Calculated properties

Al3As2InN2 in P3m1, trigonal / HSE12 / calculated band-gap energy: 0.00 eV
CuPSe2Tl2 in I-4m2, tetragonal / PET-OMat-S (machine-learned potential) / arithmetic mean of the Voigt and Reuss shear moduli: 20.39 GPa / E_VRH: 53.35 GPa / C11: 79.67 GPa / C12: 22.09 GPa / C13: 38.44 GPa / C33: 59.70 GPa
ZrMoNi2Ge4 in P4mm / PBEsol+DMFT / largest long-lived d-shell local moment in the paramagnetic state: 0.137 Bohr magnetons / instantaneous d-shell moment (maximum over sites): 1.756 Bohr magnetons / quasiparticle mass enhancement 1/Z: 1.280
Al9MoNb2 in Fmmm, orthorhombic / MS2 (remark: doubtful: it includes the strain energy of another functional's geometry) / enthalpy of mixing ΔH_mix from the I4/mmm end members NbAl3 and MoAl3: -4.887 meV/atom
Al3CuRu2 in P3m1, trigonal / GGA-PBEsol / V/N: 13.9 A^3/atom
AgCs4Cu3 in Pmm2, orthorhombic / PET-OMat-S (machine-learned potential) / minimum optical phonon frequency ω_min at the Γ point (imaginary modes negative): 18.44 1/cm
AsCd2Sb3Sn2 in C2, monoclinic, uniaxial strain ∥ [100]: +3%, transverse dimensions constant / SevenNet-l3i5 (machine-learned potential) / minimum optical phonon frequency ω_min at the Γ point (imaginary modes negative): 32.63 1/cm
YZnAsO in R-3m / GGA-PBEsol / ΔH_f: -1.85 eV/atom